Computed values

We ran GGA-PBEsol on the neutral ruthenium vacancy (V<sub>Ru</sub>) in cubic RuRhAl<sub>2</sub> in Fm-3m (32-atom cell, from the pure elements) (remark: doubtful) and found that its formation energy E<sub>f</sub> is 1.49 eV.
When the (11-20) surface plane of hexagonal Hf<sub>4</sub>GePN<sub>2</sub> in P-6m2 (4.9 Å film) is calculated with HSE, the computed band-gap energy is 0.00 eV.